DFT results

## FeCo2Ga (space group Fm-3m, No. 225), lead atom occupying a cobalt lattice site, 1-in-16 replacement
r2SCAN results
lattice constant a: 5.785 Å
mean distance from the doped site to its 8 nearest neighbours: 2.694 Å
change in volume per atom: 6.103 %

## Co2Cu2Al (space group R-3m)
PBEsol results
lowest optical phonon at the zone centre (negative if imaginary): 87.90 cm⁻¹

## NiCu2Al2, (0001) surface slab, around 10 Å in thickness, indices relative to the ordered structure's axes, outermost Al exchanged for Mg
WC results
remark: doubtful
largest spin moment on one atom: 0.000 μB

## CoNi5Cu4 (space group P4/mmm, No. 123)
PBEsol results
lowest optical phonon at the zone centre (negative if imaginary): 65.15 cm⁻¹

## CaPdIn5 (space group P4/mmm)
HSE06 results
density of states within about 0.4 eV of the Fermi level: 0.297 states/eV per atom

## β-TaNO (space group P21/c), (110) surface, 7.0 Å film
HSE06 results
electron affinity: 3.1 eV

## Ni3InN (space group Pm-3m)
r2SCAN results
density of states within about 0.4 eV of the Fermi level: 0.392 states/eV per atom

## Rb2LiRhH6(11-20) slab (space group P-3m1, No. 164), film 11.8 angstroms in thickness
r²SCAN+D3(BJ) results
ionization potential: 4.4 eV

## Pd3Al (space group P4/mbm), Zn substituting for Pd (site 1 of 3), 1 in 24
r2SCAN results
remark: doubtful: the cells may differ in a second way, such as a distortion that only some of them made, so their differences needn't come from the stated change
substitution energy: -0.4 eV

## TaVB3 (space group Cmcm, No. 63)
PET-MAD-S 1.6 (machine-learned potential) results
volume: 9 Å³ per atom

## Hg3Se2Cl2 (space group I213), As substituting for Se, 1 in 8
r2SCAN results
net spin moment of the cell: 0.998 μB
largest spin moment on one atom: 0.264 μB

## LaHfRh2 (space group P4/mmm), (110) surface, 9.2 Å film
r2SCAN results
work function: 3.2 eV